DFT results

We ran r²SCAN on H at an interstitial site (H_{i}) in zinc-blende ZnS (charge +1, C3v symmetry) and found that its length of the H–S bond at the defect center in a supercell of 64 lattice sites with single-k-point sampling is 1.343 Å and its total spin moment m_spin is 0 Bohr magnetons.